{"compound": "KCuCl3", "space_group": "Pm-3m", "experimental value": "KCuCl3 (P21/c): formation enthalpy -1.38 eV/atom (single crystal, 298.15 K)", "method": "DFT (PBE)", "formation energy [eV per atom]": -1.11}
{"compound": "tetragonal copper indium oxide", "space_group": "P4mm, #99", "method": "PBEsol+D3", "density of states within about 0.2 eV of the Fermi level [states/eV per atom]": 0.360, "mean Fermi velocity [10⁵ m/s]": 4.975}